DFT results

DFT-r2SCAN predicts that La2Au2Si3 (lanthanum gold silicide) [Cmcm, orthorhombic] has a mean atoms-in-molecules (AIM) basin volume for La of 21.7 Å3, a mean atoms-in-molecules (AIM) basin volume for Au of 22.9 Å3 and a mean atoms-in-molecules (AIM) basin volume for Si of 19.8 Å3. r²SCAN+U predicts that MnPO4 [P-1, triclinic] has a mean atoms-in-molecules (AIM) basin volume for Mn of 9.4 Å3, a mean atoms-in-molecules (AIM) basin volume for P of 2.8 Å3 and a mean atoms-in-molecules (AIM) basin volume for O of 15.3 Å3. DFT-r2SCAN gives ScCo3Al2 intermetallic [P-3m1, trigonal] a mean atoms-in-molecules (AIM) basin volume for Sc of 9.3 Å3, a mean atoms-in-molecules (AIM) basin volume for Co of 17.6 Å3 and a mean atoms-in-molecules (AIM) basin volume for Al of 6.7 Å3. DFT-r2SCAN gives SrPd3O4 (strontium palladium oxide) [Pm-3n, cubic] a mean atoms-in-molecules (AIM) basin volume for Sr of 13.9 Å3, a mean atoms-in-molecules (AIM) basin volume for Pd of 14.9 Å3 and a mean atoms-in-molecules (AIM) basin volume for O of 10.3 Å3. DFT-r2SCAN predicts that Sc5GaSb2 (scandium gallium antimonide) [I4/mcm, tetragonal] has a mean atoms-in-molecules (AIM) basin volume for Sc of 14.0 Å3, a mean atoms-in-molecules (AIM) basin volume for Ga of 28.8 Å3 and a mean atoms-in-molecules (AIM) basin volume for Sb of 38.8 Å3. DFT-r2SCAN gives Au8In2Sb [P-1] a mean atoms-in-molecules (AIM) basin volume for Au of 21.2 Å3, a mean atoms-in-molecules (AIM) basin volume for In of 17.8 Å3 and a mean atoms-in-molecules (AIM) basin volume for Sb of 20.4 Å3. DFT-r2SCAN gives ScTiAl2 intermetallic [P4/mmm, tetragonal] a mean atoms-in-molecules (AIM) basin volume for Sc of 11.9 Å3, a mean atoms-in-molecules (AIM) basin volume for Ti of 14.5 Å3 and a mean atoms-in-molecules (AIM) basin volume for Al of 22.5 Å3. r²SCAN+rVV10 predicts that C4H3N2O3PZn [P2_1/c, monoclinic] has a mean atoms-in-molecules (AIM) basin volume for Zn of 10.2 Å3, a mean atoms-in-molecules (AIM) basin volume for C of 10.0 Å3, a mean atoms-in-molecules (AIM) basin volume for P of 3.4 Å3, a mean atoms-in-molecules (AIM) basin volume for O of 16.8 Å3, a mean atoms-in-molecules (AIM) basin volume for N of 13.1 Å3 and a mean atoms-in-molecules (AIM) basin volume for H of 5.7 Å3. r²SCAN+rVV10 gives K2CaGeCl6 [R3, rhombohedral] a mean atoms-in-molecules (AIM) basin volume for K of 22.8 Å3, a mean atoms-in-molecules (AIM) basin volume for Ca of 12.9 Å3, a mean atoms-in-molecules (AIM) basin volume for Ge of 16.1 Å3 and a mean atoms-in-molecules (AIM) basin volume for Cl of 34.4 Å3. DFT-r2SCAN predicts that TiRh4Al3 intermetallic [P4/mmm, tetragonal] has a mean atoms-in-molecules (AIM) basin volume for Ti of 8.8 Å3, a mean atoms-in-molecules (AIM) basin volume for Rh of 20.9 Å3 and a mean atoms-in-molecules (AIM) basin volume for Al of 5.5 Å3. DFT-r2SCAN predicts that CaGa4O7 (calcium gallium oxide) [Pmn2_1, orthorhombic] has a mean atoms-in-molecules (AIM) basin volume for Ca of 15.9 Å3, a mean atoms-in-molecules (AIM) basin volume for Ga of 8.9 Å3 and a mean atoms-in-molecules (AIM) basin volume for O of 16.8 Å3. DFT-r2SCAN gives Pb2AuNpO8 (lead gold neptunium oxide) [C2/m, monoclinic] a mean atoms-in-molecules (AIM) basin volume for Pb of 16.0 Å3, a mean atoms-in-molecules (AIM) basin volume for Au of 17.9 Å3, a mean atoms-in-molecules (AIM) basin volume for Np of 14.2 Å3 and a mean atoms-in-molecules (AIM) basin volume for O of 13.9 Å3. DFT-r2SCAN predicts that Ca2Rh3PdGa4 intermetallic [P-4m2, tetragonal] has a mean atoms-in-molecules (AIM) basin volume for Ca of 13.6 Å3, a mean atoms-in-molecules (AIM) basin volume for Rh of 23.3 Å3, a mean atoms-in-molecules (AIM) basin volume for Pd of 20.8 Å3 and a mean atoms-in-molecules (AIM) basin volume for Ga of 15.8 Å3. DFT-r2SCAN predicts that La3Ru2Al3 [C2/m] has a mean atoms-in-molecules (AIM) basin volume for La of 23.8 Å3, a mean atoms-in-molecules (AIM) basin volume for Ru of 26.6 Å3 and a mean atoms-in-molecules (AIM) basin volume for Al of 22.2 Å3. DFT-r2SCAN predicts that Ni5As (nickel arsenide) [C2/m, monoclinic] has a mean atoms-in-molecules (AIM) basin volume for Ni of 10.4 Å3 and a mean atoms-in-molecules (AIM) basin volume for As of 13.8 Å3. r²SCAN+rVV10 predicts that La2GeSe [P4/mmm, tetragonal] has a mean atoms-in-molecules (AIM) basin volume for La of 23.8 Å3, a mean atoms-in-molecules (AIM) basin volume for Ge of 36.4 Å3 and a mean atoms-in-molecules (AIM) basin volume for Se of 33.2 Å3. r²SCAN+rVV10 predicts that PbZrCl6 [C2/m] has a mean atoms-in-molecules (AIM) basin volume for Pb of 24.2 Å3, a mean atoms-in-molecules (AIM) basin volume for Zr of 11.7 Å3 and a mean atoms-in-molecules (AIM) basin volume for Cl of 31.8 Å3. r²SCAN+rVV10 gives TlInGe2Cl8 [P-1, triclinic] a mean atoms-in-molecules (AIM) basin volume for Tl of 31.1 Å3, a mean atoms-in-molecules (AIM) basin volume for In of 14.2 Å3, a mean atoms-in-molecules (AIM) basin volume for Ge of 21.6 Å3 and a mean atoms-in-molecules (AIM) basin volume for Cl of 29.6 Å3. DFT-r2SCAN predicts that LaIr3Al5 intermetallic [Pnma, orthorhombic] has a mean atoms-in-molecules (AIM) basin volume for La of 20.8 Å3, a mean atoms-in-molecules (AIM) basin volume for Ir of 32.7 Å3 and a mean atoms-in-molecules (AIM) basin volume for Al of 6.6 Å3. DFT-r2SCAN predicts that Sc4BBr2Cl3 [C2/m, monoclinic] has a mean atoms-in-molecules (AIM) basin volume for Sc of 11.4 Å3, a mean atoms-in-molecules (AIM) basin volume for B of 22.1 Å3, a mean atoms-in-molecules (AIM) basin volume for Br of 31.9 Å3 and a mean atoms-in-molecules (AIM) basin volume for Cl of 28.9 Å3. DFT-r2SCAN gives Ga2Al2GeO8 [C2/m, monoclinic] a mean atoms-in-molecules (AIM) basin volume for Ga of 8.4 Å3, a mean atoms-in-molecules (AIM) basin volume for Al of 3.2 Å3, a mean atoms-in-molecules (AIM) basin volume for Ge of 6.1 Å3 and a mean atoms-in-molecules (AIM) basin volume for O of 13.0 Å3. DFT-r2SCAN predicts that CuMnNbS4 (copper manganese niobium sulfide) [Imma, orthorhombic] has a mean atoms-in-molecules (AIM) basin volume for Cu of 13.6 Å3, a mean atoms-in-molecules (AIM) basin volume for Mn of 10.5 Å3, a mean atoms-in-molecules (AIM) basin volume for Nb of 12.3 Å3 and a mean atoms-in-molecules (AIM) basin volume for S of 23.2 Å3. DFT-r2SCAN predicts that ZrVRh6 intermetallic [P4/mmm, tetragonal] has a mean atoms-in-molecules (AIM) basin volume for Zr of 11.7 Å3, a mean atoms-in-molecules (AIM) basin volume for V of 9.1 Å3 and a mean atoms-in-molecules (AIM) basin volume for Rh of 15.6 Å3. DFT-r2SCAN gives Y2PtZn intermetallic [Amm2, orthorhombic] a mean atoms-in-molecules (AIM) basin volume for Y of 16.8 Å3, a mean atoms-in-molecules (AIM) basin volume for Pt of 32.3 Å3 and a mean atoms-in-molecules (AIM) basin volume for Zn of 24.7 Å3. r²SCAN+rVV10 gives C12H16N2O5 [P-1, triclinic] a mean atoms-in-molecules (AIM) basin volume for C of 8.3 Å3, a mean atoms-in-molecules (AIM) basin volume for H of 5.2 Å3, a mean atoms-in-molecules (AIM) basin volume for O of 17.0 Å3 and a mean atoms-in-molecules (AIM) basin volume for N of 13.0 Å3. DFT-r2SCAN predicts that Sr2InGa2 intermetallic [P4/mbm, tetragonal] has a mean atoms-in-molecules (AIM) basin volume for Sr of 21.4 Å3, a mean atoms-in-molecules (AIM) basin volume for In of 37.6 Å3 and a mean atoms-in-molecules (AIM) basin volume for Ga of 30.5 Å3. DFT-r2SCAN gives Y2CuGa2 intermetallic [P4/mbm, tetragonal] a mean atoms-in-molecules (AIM) basin volume for Y of 17.1 Å3, a mean atoms-in-molecules (AIM) basin volume for Cu of 22.4 Å3 and a mean atoms-in-molecules (AIM) basin volume for Ga of 24.0 Å3. DFT-r2SCAN gives TlCrAsO6 [C2, monoclinic] a mean atoms-in-molecules (AIM) basin volume for Tl of 15.5 Å3, a mean atoms-in-molecules (AIM) basin volume for Cr of 6.7 Å3, a mean atoms-in-molecules (AIM) basin volume for As of 5.8 Å3 and a mean atoms-in-molecules (AIM) basin volume for O of 12.0 Å3. r²SCAN+rVV10 gives Pt2Te3S [C2/m, monoclinic] a mean atoms-in-molecules (AIM) basin volume for Pt of 19.4 Å3, a mean atoms-in-molecules (AIM) basin volume for Te of 30.6 Å3 and a mean atoms-in-molecules (AIM) basin volume for S of 25.8 Å3. DFT-r2SCAN gives Pd2Ag5Au2 intermetallic [P-1, triclinic] a mean atoms-in-molecules (AIM) basin volume for Pd of 16.5 Å3, a mean atoms-in-molecules (AIM) basin volume for Ag of 16.0 Å3 and a mean atoms-in-molecules (AIM) basin volume for Au of 18.7 Å3. r²SCAN+rVV10 gives AgCuPSe4 [I-4, tetragonal] a mean atoms-in-molecules (AIM) basin volume for Ag of 21.6 Å3, a mean atoms-in-molecules (AIM) basin volume for Cu of 14.5 Å3, a mean atoms-in-molecules (AIM) basin volume for P of 15.1 Å3 and a mean atoms-in-molecules (AIM) basin volume for Se of 29.7 Å3. DFT-r2SCAN gives LaPt2Sb2 (lanthanum platinum antimonide) [P4/nmm, tetragonal] a mean atoms-in-molecules (AIM) basin volume for La of 23.0 Å3, a mean atoms-in-molecules (AIM) basin volume for Pt of 24.3 Å3 and a mean atoms-in-molecules (AIM) basin volume for Sb of 21.8 Å3.